1. V12AlSn3 (space group Pmmm): r2SCAN meta-GGA shear modulus G 69.8 GPa, E 174 GPa, Poisson's ratio ν 0.25, density 6.69 g/cm^3, K 116 GPa, elastic anisotropy index Aᵁ 0.16
2. C4H10N8NiS2 (space group C2/c): r2SCAN+rVV10 shear modulus G 11.9 GPa, E 31.0 GPa, Poisson's ratio ν 0.30, density 2.05 g/cm^3, K 22.3 GPa, elastic anisotropy index Aᵁ 4.0